Calculated properties

According to MACE-MPA-0 (machine-learned potential), Co$_{2}$PdNi in #65 has a volume of 12.2 Å³ per atom.